First-principles data

compound & space group & system & method & result & experimental value \\
\hline
thallium copper fluoride TlCuF6 & R-3 & - & r2SCAN+rVV10 & energy of formation -1.85 eV/atom & - \\
ThPdSn intermetallic & F-43m & - & r2SCAN+rVV10 & density 9.86 g/cm³; energy above competing phases -98 meV/atom; cohesive energy 5.70 eV/atom & - \\
strontium cerium fluoride SrCeF6 & P2_1/m & spin-unpolarized & r2SCAN & volume 13.8 Å³/atom & - \\
LiTiCu4 intermetallic & F-43m & - & r2SCAN & shear modulus 53 GPa; Young's modulus 140 GPa & - \\
manganese platinum antimonide Mn4Pt3Sb4 & P-43m & - & PBE & density 9.46 g/cm³; energy above competing phases 137 meV/atom; cohesive energy 4.11 eV/atom; states at Fermi level 0.39 per eV per atom & - \\
yttrium silver telluride YAgTe2 & P-3m1 & - & r2SCAN+rVV10 & bulk modulus 55 GPa; shear modulus 21 GPa; Young's modulus 57 GPa & - \\
barium magnesium germanide BaMgGe & P4/nmm & - & PBE & density 4.45 g/cm³; energy above competing phases -107 meV/atom; cohesive energy 2.92 eV/atom; states at Fermi level 0.10 per eV per atom & density = 4.56 g/cm³ (anti-PbFCl type, from cell volume, X-ray) \\
rubidium manganese chloride Rb2MnCl5 & P4/mmm & double counting: following, kelvin: 600 & PBEsol+DMFT at 600 K, paramagnetic & paramagnet's largest lasting local moment along one axis by DMFT 4.1 μB & - \\
Na2FeSiS4 & I222 & - & HSE06 & calculated band gap 2.99 eV & - \\
HfCo3BeB & P6/mmm & - & r2SCAN & bulk modulus 224 GPa & - \\
K2Ra2V3F12 & P3m1 & - & r2SCAN+rVV10 & energy of formation -3.41 eV/atom & - \\
Pt3Tl2 & P63/mmc & - & r2SCAN+rVV10 & net moment 0.00 μB/atom & - \\